Calculated properties

Compound  Method  Interface energy [J/m²]
PdCoO2/indium phosphide (110) stack  r2SCAN  -1.72
strontium monogermanide/germanium(110) stack  r2SCAN  0.480
titanium nitride/gallium antimonide (110) stack  r2SCAN  1.59
tantalum carbide/indium phosphide (110) stack  r2SCAN  0.932